We ran r2SCAN on CaAl2B2O7 [R32] (at 4 GPa) (remark: without LO-TO splitting) and found that its highest zone-center phonon frequency is 1316 cm-1.
When Na<sub>2</sub>CdI<sub>4</sub> [No. 121] is calculated with BEEF-vdW (remark: doubtful: it relaxed to a cell whose proportions differ from the given one's by over 8%; without LO-TO splitting), the highest zone-center phonon frequency is 131 cm-1.